{"formula": "2H-molybdenum(IV) sulfide", "case": "Se_S-H_i pair, 2H stacking, cell parameters taken from experiment, defect charge -1", "xc": "r2SCAN", "remark": "such values missed their lab check, which had only other elements", "initial-state S 2p core-level shift (CLS) in binding energy vs. pristine bulk, mean over 2 atoms 2.5 Å from the defect centre [eV]": -0.11, "initial-state S 2p core-level shift (CLS) in binding energy vs. pristine bulk, mean over 2 atoms 2.6 Å from the defect centre [eV]": -0.24, "initial-state S 2p core-level shift ΔE_B with respect to the perfect crystal for the atom at 2.9 Å from the defect centre [eV]": -0.03, "initial-state Mo 3d core-level shift (CLS) in binding energy vs. pristine bulk, mean over 2 atoms 3.1 Å from the defect centre [eV]": -0.20, "initial-state S 2p core-level shift (CLS) in binding energy vs. pristine bulk, mean over 2 atoms 3.6 Å from the defect centre [eV]": -0.11, "initial-state Mo 3d core-level shift ΔE_B with respect to the perfect crystal for the atom at 4.0 Å from the defect centre [eV]": -0.20}